Simulation summary

formula, system, functional, result
the reactant complex of the gas-phase protolysis In(CH3)(NH2)2 + NH3 → In(NH2)3 + CH4, singlet, ωB97X-D3(BJ), entropy relative to the separated reactants at 298 K and 1 bar -145.5 J/(mol K); overall charge on the first reactant's atoms by Hirshfeld (stockholder) partitioning -0.21 e
reactant complex of the gas-phase protolysis Pt(CH3)2CpCl + HCl → Pt(CH3)CpCl2 + CH4, spin multiplicity 1, ωB97X-D3(BJ), entropy relative to the separated reactants at 298 K and 1 bar -127.1 J/(mol K); overall charge on the first reactant's atoms by Hirshfeld (stockholder) partitioning 0.08 e
post-reaction complex for the gas-phase ligand metathesis RuOF4 + Al(C2H5)3 → RuO(C2H5)F3 + Al(C2H5)2F, spin multiplicity 1, ωB97X-D3(BJ), entropy relative to the separated reactants at 298 K and 1 bar -186.7 J/(mol K); F–Al bond length (additional bond between the reactants) 1.82 Å; F-Al Mayer bond order (extra bond between the reactants) 0.55; overall charge on the first reactant's atoms by Hirshfeld (stockholder) partitioning -0.18 e
the product complex of the gas-phase ligand exchange NbHF4 + SiH4 → NbH2F3 + SiH3F, singlet, ωB97X-D3(BJ), entropy relative to the separated reactants at 298 K and 1 bar -113.5 J/(mol K); overall charge on the first reactant's atoms by Hirshfeld (stockholder) partitioning -0.14 e
intermediate of the gas-phase ligand exchange Nb(N(CH3)2)5 + Al(CH3)3 → Nb(N(CH3)2)4(CH3) + Al(N(CH3)2)(CH3)2, "S = 0, old bonds retained and new bonds formed, not on the reaction path", ωB97X-D3(BJ), entropy relative to the separated reactants at 298 K and 1 bar -236.7 J/(mol K); Nb–H bond length (additional bond between the reactants) 2.38 Å; Nb-H Mayer bond order (extra bond between the reactants) 0.12; overall charge on the first reactant's atoms by Hirshfeld (stockholder) partitioning 0.25 e
product complex of the gas-phase ligand exchange Sn(N(CH3)2)4 + Al(CH3)3 → Sn(N(CH3)2)3(CH3) + Al(N(CH3)2)(CH3)2, spin multiplicity 1, ωB97X-D3(BJ), entropy relative to the separated reactants at 298 K and 1 bar -225.9 J/(mol K); N–Al bond length (additional bond between the reactants) 1.96 Å; N-Al Mayer bond order (extra bond between the reactants) 0.58; overall charge on the first reactant's atoms by Hirshfeld (stockholder) partitioning 0.11 e
reactant complex of the gas-phase oxygen transfer Rh(MeCp) + N2O → RhO(MeCp) + N2, triplet electronic state, ωB97X-D3(BJ), entropy relative to the separated reactants at 298 K and 1 bar -134.0 J/(mol K); Rh–N bond length (additional bond between the reactants) 2.05 Å; Rh-N Mayer bond order (extra bond between the reactants) 0.26; overall charge on the first reactant's atoms by Hirshfeld (stockholder) partitioning -0.02 e; fragment spin population of reactant 1 1.88
pre-reaction complex of the gas-phase protolysis Zn(C2H5)(OH) + H2O → Zn(OH)2 + C2H6, spin multiplicity 1, ωB97X-D3(BJ), entropy relative to the separated reactants at 298 K and 1 bar -137.0 J/(mol K); overall charge on the first reactant's atoms by Hirshfeld (stockholder) partitioning -0.08 e
gas-phase OsO4 + BCl3 → OsO3(BCl2O)Cl addition intermediate, "in the singlet state, with the new bonds and those yet to be cleaved", ωB97X-D3(BJ), entropy relative to the separated reactants at 298 K and 1 bar -147.0 J/(mol K); overall charge on the first reactant's atoms by Hirshfeld (stockholder) partitioning 0.24 e
post-reaction complex for the gas-phase ligand metathesis TaH(CH3)2Cl2 + BH3 → TaH2(CH3)Cl2 + BH2CH3, spin multiplicity 1, ωB97X-D3(BJ), entropy relative to the separated reactants at 298 K and 1 bar -168.3 J/(mol K); Ta–B bond length (additional bond between the reactants) 2.25 Å; Ta-B Mayer bond order (extra bond between the reactants) 0.61; tantalum–hydrogen interatomic distance (shorter additional reactant–reactant bond) 1.95 Å; Ta–H Mayer bond order (shorter extra bond linking the reactants) 0.40; length of the longer additional bond between the reactants (Ta-H) 2.20 Å
product complex of the gas-phase silylation Mo(CH2CHCH2)Cp(CO)2 + SiH2Cl2 → Mo(SiHCl2)Cp(CO)2 + CH3CHCH2, spin multiplicity 1, ωB97X-D3(BJ), entropy relative to the separated reactants at 298 K and 1 bar -179.5 J/(mol K); C–Si bond length (additional bond between the reactants) 2.58 Å; C-Si Mayer bond order (extra bond between the reactants) 0.14; overall charge on the first reactant's atoms by Hirshfeld (stockholder) partitioning 0.14 e
reactant complex for gas-phase oxidative addition of CH3CH2I to IrCl3 to give Ir(C2H5)Cl3I, triplet electronic state, ωB97X-D3(BJ), entropy relative to the separated reactants at 298 K and 1 bar -165.7 J/(mol K); overall charge on the first reactant's atoms by Hirshfeld (stockholder) partitioning -0.37 e; fragment spin population of reactant 1 1.93
an intermediate of the gas-phase protolysis PtF6 + CH3OH → Pt(CH3O)F5 + HF, "triplet, whose only reacting bonds are the old Pt-F and the new H-F", ωB97X-D3(BJ), entropy relative to the separated reactants at 298 K and 1 bar -78.7 J/(mol K); overall charge on the first reactant's atoms by Hirshfeld (stockholder) partitioning -0.23 e; fragment spin population of reactant 1 1.00
product complex of the gas-phase ligand exchange PtH(CH3)(cod) + BH3 → PtH2(cod) + BH2CH3, "singlet; cod: 1,5-cyclooctadiene", ωB97X-D3(BJ), entropy relative to the separated reactants at 298 K and 1 bar -164.1 J/(mol K); Pt–B bond length (additional bond between the reactants) 2.25 Å; Pt-B Mayer bond order (extra bond between the reactants) 0.36; Pt–H bond length (additional bond between the reactants) 1.82 Å; Pt-H Mayer bond order (extra bond between the reactants) 0.36; overall charge on the first reactant's atoms by Hirshfeld (stockholder) partitioning 0.27 e
the reactant complex of the gas-phase abstraction RhH(PF3)4 + Cl → Rh(PF3)4 + HCl, doublet, ωB97X-D3(BJ), entropy relative to the separated reactants at 298 K and 1 bar -118.6 J/(mol K); Rh–Cl bond length (additional bond between the reactants) 2.70 Å; Rh-Cl Mayer bond order (extra bond between the reactants) 0.53; overall charge on the first reactant's atoms by Hirshfeld (stockholder) partitioning 0.34 e; fragment spin population of reactant 1 0.70
the reactant complex of the gas-phase protolysis Al(CH3)2Cl + CH3C(O)OH → Al(CH3C(O)O)(CH3)Cl + CH4, singlet, ωB97X-D3(BJ), entropy relative to the separated reactants at 298 K and 1 bar -175.4 J/(mol K); Cl–H bond length (additional bond between the reactants) 1.99 Å; Cl-H Mayer bond order (extra bond between the reactants) 0.20; overall charge on the first reactant's atoms by Hirshfeld (stockholder) partitioning -0.22 e